InGaPAs [P3m1] (+2.25% uniaxial strain along [0001]) was studied in HSE06@PBE, where its calculated band gap equals 0.88 eV.
VCoSi [F-43m] was studied in r2SCAN meta-GGA, where its calculated band gap equals 0.80 eV.
Within DFT (PBEsol), Ti₂HfCN₂ [Imm2] (under uniaxial strain of +1% in the [100] direction) is found to have a calculated band gap of 0.00 eV.
HgZnSeTe [P3m1] was studied in HSE06 hybrid DFT, where its calculated band gap equals 0.52 eV.
Ag₂BiGaO₄ [P-3m1] was studied in GW (G₀W₀@PBE), where its calculated band gap equals 1.29 eV.
HfO₂ (hafnium oxide) [P4₂/nmc] was studied in GW (G₀W₀@PBE), where its calculated band gap equals 6.35 eV. In the lab, HfO2 (amorphous) shows a band gap of 5.7 eV (electron energy loss spectroscopy).
Within PBE0@PBE, SnGeSSe [R3m] is found to have a calculated band gap of 0.86 eV.
Within r2SCAN meta-GGA, Ge₂Sc₂Te₅ [P-3m1] is found to have a calculated band gap of 0.80 eV.